DFT results

Co3PdNi2 (space group Amm2, no. 38) was studied in GGA-PBEsol, where its formation energy equals 0.0 eV/atom.